DFT results

| Crystal | Symmetry | Functional | Remark | Ge4S2SeTe–Ge4O2SeTe mixing energy (Pm endmembers as reference) [meV per atom] |
|---|---|---|---|---|
| Ge4SOSeTe | Pm | SevenNet-l3i5 (machine-learned potential) | doubtful: it includes the strain energy of another functional's geometry | 30.42 |